Calculated properties

Q: What does DD-PBE0 on HSE06 geometries give for Ir on Al's site in α-Al2O3 (space group R-3c) (charge +1, spin 1/2, about C3 symmetry, nucleus: Ir with 6 O at 1.97 to 1.99 Å, part of the defect and with the most spin) (remark: transition-metal guests' couplings missed their lab check; the orbital term is left out, and may be large; the isotropic part lacks core polarization)?
A: The anisotropic ¹⁹³Ir hyperfine constant b (A∥ = a + 2b) is 23.0 MHz.

Task: estimate the r²SCAN result for rhodium incorporated on the magnesium sublattice (Rh_Mg) in normal spinel MgAl2O4 (remark: the spin is unsure).
Answer: N_unpaired (q = +3) 0.0, N_unpaired (q = +2) 1, N_unpaired (q = +1) 2, N_unpaired (q = 0) 3, N_unpaired (q = -1) 2 and N_unpaired (q = -3) 0.0

Task: estimate the r2SCAN+rVV10 result for a shorted capacitor of tetragonal (P4mm) BaTiO3 (001) between O-ended RuO2(110) electrodes (11 cation planes thick, ending in TiO2, rutile RuO2 strained to fit the film, abrupt single-domain model, polarity named as it started, at the interface that the polarization points away from) (remark: not checked against measurements; the film didn't stay uniform, so its phase and any polarization are only the starting ones).
Answer: height of the first electrode layer above the film's outermost cations 1.77 Å, electrode rumpling (first atomic layer) 0.05 Å, Bader charge summed over the near half of the electrode, per interface area -0.13 e/nm², mean Bader charge on the outermost oxygen atoms of the film -1.12 e and maximum height of the film's O atoms above its outermost cation plane 1.00 Å

Task: estimate the HSE result for the calcium-vacancy pair (Ca_Ga–V_N) in wurtzite GaN (charge +1, spin 1/2, about Cs symmetry, nucleus: Ca with 3 N at 2.21 to 2.25 Å, part of the defect, 3.21 Å from the atom with the most spin).
Answer: calcium-43 NQCC -3.11 MHz, asymmetry parameter of the electric-field-gradient (EFG) tensor 0.08, Voronoi spin population of the atom 0.133 electrons, s-orbital spin population in the atom's PAW sphere 0.018 electrons, PAW-sphere p spin population of the atom 0.009 electrons and d-orbital spin population in the atom's PAW sphere 0.019 electrons

Task: estimate the LAK on r2SCAN geometries result for an O atom (bonded to 4 In; to 3 In without the defect; 3.27 Å from the defect) at an O vacancy (charge 0; the missing O was bonded to 2 In and 1 Ga; nearest metals In at 1.7 Å, Ga at 1.8 Å, In at 2.6 Å, Zn at 3.7 Å and Ga at 3.8 Å) in amorphous In-Ga-Zn oxide (In:Ga:Zn = 10:1:1) (remark: such values missed their lab check; a learned potential made the glass).
Answer: ¹⁷O NMR quadrupolar coupling parameter C_Q 5.27 MHz

Task: estimate the r²SCAN result for palladium in place of an ruthenium atom in amorphous Ru46W28N26 (averaged over sites) (remark: not checked against measurements; a learned potential made the glass; only 2 sites gave a value).
Answer: substitutional defect formation energy (bulk Pd and bulk Ru reservoirs) 0.49 eV

Task: estimate the rev-vdW-DF2//r2SCAN+rVV10 result for the removal of one surface atom as CCl(g) on diamond(100)-(2×1), with one H on each dimer atom, after replacing 1.0 H per nm² by Cl (1.01 nm² surface cell) (remark: not checked against measurements; an upper bound).
Answer: lowest-energy removal cost among the sites examined, any ligands taken off the surface 9.23 eV

Q: What does harmonic transition-state theory on RPBE//rev-vdW-DF2 give for CHCHCCCH* dissociation into C2H2* and CHCC* on the Co/Si-terminated CoSi2(110) surface?
A: The log10 of the backward rate constant in site⁻¹ s⁻¹ at 300 °C and unit coverages is 1.4.

Task: estimate the r2SCAN with a full core hole result for an O atom (neighbours Zn at 1.97 Å (which has 4 O), In at 2.10 Å (5 O), Zn at 2.10 Å (4 O), In at 2.33 Å (6 O); 1.61 Å from the defect) at an O vacancy (charge +2; the missing O was bonded to 1 In and 2 Zn; nearest metals Zn at 2.0 Å, Zn at 2.1 Å, In at 2.3 Å, Zn at 3.2 Å and In at 3.6 Å) in amorphous InZnO_x (In/Zn = 5/1) (spectrum broadened by 1 eV, photon energies calibrated using the experimental ZnO peak) (remark: not checked against measurements; a learned potential made the glass).
Answer: O K-edge absorption cross section at the 1st of 2 peaks 0.99 Mb and O K-edge absorption cross section at the 2nd of 2 peaks 0.64 Mb

Task: estimate the RPBE at r2SCAN's lattice result for the carbon-magnesium pair (C_Si–Mg_Si) in 4H-SiC (4H polytype, charge +1, Cs symmetry, local vibrational mode: the 2nd highest of 4) (remark: the ground state's spin is unsure; may lie within the host's longitudinal optical band).
Answer: harmonic wavenumber ν̃ 976 cm^-1

Q: What does PBE0-D3(BJ)//ωB97X-D3(BJ) give for the gas-phase protolysis Cu(P(CH3)3)Cp + N2H4 → Cu(P(CH3)3)(NH2NH) + CpH (remark: the same calculation in ωB97M-V missed its lab check on activation energies; the saddle lies below the separated products)?
A: The ΔH‡(298 K) relative to separated reactants on the singlet surface is 80.2 kJ mol⁻¹.

Task: estimate the transition-state theory on PBEsol with r2SCAN+rVV10's prefactor result for Pd/Au(111) (single adatom, B step, triangular microfacet) (remark: the same calculation in r2SCAN+rVV10 missed its lab check on barriers).
Answer: hop frequency per pathway along the bottom of the step at 25 °C 18000 s⁻¹, hop frequency per pathway along the bottom of the step at 100 °C 750000 s⁻¹, hop frequency per pathway along the bottom of the step at 250 °C 5.3e+07 s⁻¹ and hop frequency per pathway along the bottom of the step at 400 °C 5.5e+08 s⁻¹